DFT results

* Rb3Ti3P7S25 (space group P63, no. 173): HSE06 hybrid DFT computed least direct gap 2.30 eV, computed band gap with spin-orbit coupling 2.30 eV
* Cs2Ce2TeS3 (space group P3m1, no. 156): HSE06 hybrid DFT computed least direct gap 2.59 eV
* BaAu2GeSe4 (space group I222, no. 23): HSE06 hybrid DFT computed least direct gap 1.04 eV, computed band gap with spin-orbit coupling 1.02 eV, computed least direct gap with spin-orbit coupling 1.02 eV
* riotintoite (Al(SO4)(OH)·3H2O): HSE06 hybrid DFT computed least direct gap 7.67 eV, computed band gap with spin-orbit coupling 7.65 eV